First-principles data

1. SiH3N(CH3)2 adsorbed on Si-terminated tetragonal MoSi2(112) precovered with 2.4 (CH3)3CN per nm², 1.65 nm² cell: optB88-vdW//rev-vdW-DF2 (remark: the same calculation in rev-vdW-DF2 missed its lab check on clean surfaces) ΔE_ads (negative for stable adsorption) -0.52 eV
2. atomic I adsorbed on Si-terminated MnP-type RhSi(011) (axes b < a < c) precovered with 4.4 PF3 per nm², 1.58 nm² surface supercell: rev-vdW-DF2 (remark: this method missed its lab check on clean surfaces) ΔE_ads (negative for stable adsorption) -2.20 eV, coverage-induced change in adsorption energy from the clean surface (positive if weaker) 0.37 eV
3. TiCl₄/Al₃Ti(110) (Al termination, CH₃CH(CH₂)CH₃ precoverage 3.6 nm⁻²), 1.4 nm² surface supercell: RPBE//rev-vdW-DF2 (remark: the same calculation in rev-vdW-DF2 missed its lab check on clean surfaces) ΔE_ads (negative for stable adsorption) 0.31 eV
4. adsorbed HCHO on a molybdenum (110) surface already covered with 1.7 ethylbenzene molecules per square nanometer, 1.75 nm² cell, PhEt: ethylbenzene: rev-vdW-DF2 (remark: this method missed its lab check on clean surfaces; the search may have missed a lower arrangement of the layer) ΔE_ads (negative for stable adsorption) -2.37 eV
5. Al(CH3CH(CH2)CH3)2(acac) adsorbed on Al/Cu-terminated η2-CuAl(001) (axes b < c < a), acac: acetylacetonate: r²SCAN+rVV10//rev-vdW-DF2 (remark: the same calculation in rev-vdW-DF2 missed its lab check) ΔE_ads (negative for stable adsorption) -2.58 eV, formation energy relative to Al(s), CH₄(g), H₂O(g) and H₂(g) 7.19 eV
6. CH2CCH2 adsorbed on Si-terminated NiSi2(111) precovered with 15.6 Ni per nm², 1.15 nm² cell: optB88-vdW//rev-vdW-DF2 (remark: the same calculation in rev-vdW-DF2 missed its lab check on clean surfaces) ΔE_ads (negative for stable adsorption) -1.39 eV, coverage-induced change in adsorption energy from the clean surface (positive if weaker) 0.60 eV
7. Cl2 adsorbed on bare β-Si3N4(0001), coverage 0.67 per nm², intact: rev-vdW-DF2//r²SCAN+rVV10 (remark: not checked against measurements; the surface is metastable, as it has a lower form; at best metastable, as a reacted form is lower in r2SCAN+rVV10) binding energy to the surface (negative if bound) -1.19 eV
8. NO adsorbed on Ru(0001) precovered with 1.3 dmbd per nm², 1.59 nm² cell, dmbd: 2,3-dimethylbutadiene: r²SCAN+rVV10//rev-vdW-DF2 (remark: the same calculation in rev-vdW-DF2 missed its lab check on clean surfaces) ΔE_ads (negative for stable adsorption) -3.03 eV
9. phenol adsorbed on Si(111), with one H on each top Si atom, coverage 0.87 per nm², intact: rev-vdW-DF2//r²SCAN+rVV10 (remark: not checked against measurements) binding energy to the surface (negative if bound) -0.38 eV
10. MgCp2 adsorbed on bare In0.5Ga0.5As(110), intact molecule, surface coverage 0.69 nm^-2: r²SCAN+rVV10 (remark: this method missed its lab check; partly dissociated, with a bond stretched by over 18%; the alloy is an ordered stand-in) binding energy to the surface (negative if bound) -1.03 eV
11. atomic I on F-precovered Ir(111) (13.6 F/nm²), 1.03 nm² surface supercell: RPBE//rev-vdW-DF2 (remark: the same calculation in rev-vdW-DF2 missed its lab check on clean surfaces) ΔE_ads (negative for stable adsorption) -1.73 eV, coverage-induced change in adsorption energy from the clean surface (positive if weaker) 0.64 eV
12. C₂H₂ on the Al-precovered (15.6 atoms nm⁻²), Al/Ir-terminated IrAl(110) surface, 1.02 nm² surface supercell: rev-vdW-DF2 (remark: this method missed its lab check on clean surfaces) ΔE_ads (negative for stable adsorption) -2.15 eV, coverage-induced change in adsorption energy from the clean surface (positive if weaker) 0.60 eV
13. SiI₄/m-HfO₂(1̄11) (clean surface), intact molecule, surface coverage 0.76 nm^-2: RPBE-D3//r²SCAN+rVV10 (remark: not checked against measurements; at best metastable, as a reacted form is lower in r2SCAN+rVV10) binding energy to the surface (negative if bound) -0.85 eV
14. Rh(EtCp)(chd) adsorbed on Rh(211) precovered with 7.3 CO per nm², 1.78 nm² cell, chd: 1,3-cyclohexadiene: rev-vdW-DF2 (remark: this method missed its lab check on clean surfaces) ΔE_ads (negative for stable adsorption) -2.71 eV
15. TaCl₅ on 4H-polytype SiC(0001) whose top Si atoms each carry one H, intact molecule, surface coverage 1.02 nm^-2: HSE06-D3//r²SCAN+rVV10 (remark: not checked against measurements) binding energy to the surface (negative if bound) -0.55 eV
16. Hf(NEtMe)4 adsorbed on bare wurtzite ZnO(10-10), coverage 0.54 per nm², intact: r²SCAN+rVV10 (remark: not checked against measurements) binding energy to the surface (negative if bound) -3.88 eV
17. SiH4 adsorbed on Si-terminated C54-TiSi2(111) precovered with 3.9 (Cp) per nm², 1.82 nm² surface supercell: optB88-vdW//rev-vdW-DF2 (remark: the same calculation in rev-vdW-DF2 missed its lab check on clean surfaces; the layer has a lower arrangement that the search missed) ΔE_ads (negative for stable adsorption) -0.35 eV
18. PtCl₂(CO)₂/PtSi(011) (b < a < c setting, Si-terminated) with 5.7 Cl/nm² preadsorbed, 1.58 nm² surface supercell: r²SCAN+rVV10//rev-vdW-DF2 (remark: the same calculation in rev-vdW-DF2 missed its lab check on clean surfaces) ΔE_ads (negative for stable adsorption) -0.51 eV
19. AlI₃ adsorbed on (110)-oriented CoAl with Al/Co termination after predeposition of 17.6 Co atoms/nm², 0.91 nm² surface supercell: optB88-vdW//rev-vdW-DF2 (remark: the same calculation in rev-vdW-DF2 missed its lab check on clean surfaces; a pose with a barely broken bond is lower; close to its periodic image, so may depend on the cell's size; an adsorbate has partly split; an adsorbed state may be short-lived; it may split as it lands; a ligand has nearly left the adsorbed molecule) ΔE_ads (negative for stable adsorption) -3.93 eV
20. Co(acac)3 adsorbed on Si-terminated CoSi2(111) precovered with 6.1 H per nm², 1.49 nm² cell, acac: acetylacetonate: RPBE//rev-vdW-DF2 (remark: the same calculation in rev-vdW-DF2 missed its lab check on clean surfaces) ΔE_ads (negative for stable adsorption) 1.85 eV, coverage-induced change in adsorption energy from the clean surface (positive if weaker) 0.32 eV
21. MoCl₅ adsorbed on Si-terminated Mo₃Si(110) precovered with 7.4 Cl per nm², 1.35 nm² surface supercell: RPBE//rev-vdW-DF2 (remark: the same calculation in rev-vdW-DF2 missed its lab check on clean surfaces; the layer rearranges into a higher form than its reference, and a lower one may exist) ΔE_ads (negative for stable adsorption) 0.62 eV
22. SiH2(NHtBu)2 adsorbed on bare Cu2O(111), intact molecule, surface coverage 0.81 nm^-2: HSE06-D3//r²SCAN+rVV10 (remark: not checked against measurements; at best metastable, as a reacted form is lower in r2SCAN+rVV10) binding energy to the surface (negative if bound) -2.29 eV
23. Si₂H₆ at Ni-terminated Ni₂Si(100) (δ phase, b < a < c axis convention) precovered by 5.7 Cl per nm², 1.05 nm² surface supercell: r²SCAN+rVV10//rev-vdW-DF2 (remark: the same calculation in rev-vdW-DF2 missed its lab check on clean surfaces; the layer rearranges into a higher form than its reference, and a lower one may exist; it may split as it lands) ΔE_ads (negative for stable adsorption) -1.82 eV, coverage-induced change in adsorption energy from the clean surface (positive if weaker) 1.62 eV
24. methanol adsorbed on clean InAs(110), intact molecule, surface coverage 0.64 nm^-2: rev-vdW-DF2//r²SCAN+rVV10 (remark: the same calculation in r2SCAN+rVV10 missed its lab check) binding energy to the surface (negative if bound) -0.76 eV